* BaSn2S5 in Pccn, on the r2SCAN+rVV10 structure: HISS theoretical direct band gap 2.97 eV
* β-pyrochlore KOs<sub>2</sub>O<sub>6</sub>: RPBE Os spin moment 0.00 μ_B